Calculated properties

Q: What does GGA-PBE give for BaSrZrTiO6 (F-43m) (remark: doubtful: the cell and its end members may not have kept one structure)?
A: The mixing enthalpy with respect to Fm-3m Ba2ZrTiO6 and Fm-3m Sr2ZrTiO6 is 3.655 meV atom⁻¹.